{"formula": "clean (0001) facet of Co", "case": "reaction Hf(NEtMe)4 → C12H31HfN4* + H* (by C-H scission; Hf(NEtMe)4 = tetrakis(ethylmethylamido)hafnium), 1.47 nm² cell", "xc": "RPBE//r2SCAN+rVV10", "remark": "r2SCAN+rVV10 missed its lab check on barriers", "activation barrier from the adsorbed state [eV]": 0.58, "transition-state energy relative to the separated reactants [eV]": 1.89}
{"formula": "clean (100) surface of TiN", "case": "reaction TiBr4 → TiBr3* + Br*, 1.16 nm² cell", "xc": "rev-vdW-DF2//r2SCAN+rVV10", "remark": "r2SCAN+rVV10 missed its lab check on barriers; its electronic state is in doubt", "activation barrier from the adsorbed state [eV]": 0.99, "transition-state energy relative to the separated reactants [eV]": -2.80}
{"formula": "(101) surface of α-cristobalite SiO2 with an areal chlorine density of 4.9 nm⁻²", "case": "reaction MoOCl4 → MoOCl4(Cl)* (in which the surface's Si-Cl bond parts, with what it took from the surface in brackets), 1.63 nm² cell", "xc": "rev-vdW-DF2//r2SCAN+rVV10", "remark": "r2SCAN+rVV10 missed its lab check on barriers", "activation barrier from the adsorbed state [eV]": 1.32, "transition-state energy relative to the separated reactants [eV]": 0.92}
{"formula": "NH2/H-terminated Si(100)-(2×1) (one of each per dimer, all NH2 on the same side of the dimer row)", "case": "reaction N-H* + HfCl4 → N-HfCl3* + HCl, 1.18 nm² cell", "xc": "HSE06-D3(BJ)//r2SCAN+rVV10", "remark": "r2SCAN+rVV10 missed its lab check on barriers", "activation barrier from the adsorbed state [eV]": 1.15, "transition-state energy relative to the separated reactants [eV]": -0.86}
{"formula": "amorphous HfO2 with 6.7 OH per nm²", "case": "reaction InCp → In* + C5H5* (InCp = (cyclopentadienyl)indium), 1.19 nm² cell", "xc": "rev-vdW-DF2//r2SCAN+rVV10", "remark": "r2SCAN+rVV10 missed its lab check on barriers; one patch of a glass that a learned potential made", "activation barrier from the adsorbed state [eV]": 0.65, "transition-state energy relative to the separated reactants [eV]": -0.06}
{"formula": "amorphous WO3 slab with a surface OH density of 4.1 per nm², modeling the native oxide on tungsten", "case": "reaction O-H* + Mo(cht)(CO)3 → O-Mo(CO)3(cht·H)* (Mo(cht)(CO)3 = tricarbonyl(cycloheptatriene)molybdenum), 1.46 nm² cell", "xc": "rev-vdW-DF2//r2SCAN+rVV10", "remark": "r2SCAN+rVV10 missed its lab check on barriers; a lower path may exist; one patch of a glass that a learned potential made", "activation barrier from the adsorbed state [eV]": 0.96, "transition-state energy relative to the separated reactants [eV]": 0.16}
{"formula": "clean (0001) facet of Ru", "case": "reaction Ta(NtBu)(NMe2)3 → C10H26N4Ta* + H* (by C-H scission; Ta(NtBu)(NMe2)3 = (tert-butylimido)tris(dimethylamido)tantalum) at a full inhibitor layer of (dimethylamino)trimethylsilane (bound by SiMe3(NMe2) → SiC5H14N* + ½ H2; 1.9 per nm²), 1.57 nm² cell", "xc": "optB88-vdW//r2SCAN+rVV10", "remark": "not checked against measurements; an unconfirmed saddle; the inhibitors move aside, over an unknown barrier", "activation barrier from the adsorbed state [eV]": 1.48}
{"formula": "amorphous Al2O3 with 7.2 OH per nm²", "case": "reaction SiH3Cl → SiH3* + Cl* (with one of the surface's OH pulled off it and onto the Si in the product's settled form, so that the unit has no bond to the surface), 1.11 nm² cell", "xc": "HSE06-D3(BJ)//r2SCAN+rVV10", "remark": "r2SCAN+rVV10 missed its lab check on barriers; a lower path may exist; includes a surface proton's move; one patch of a glass that a learned potential made; the slab has a lower form", "activation barrier from the adsorbed state [eV]": 1.29}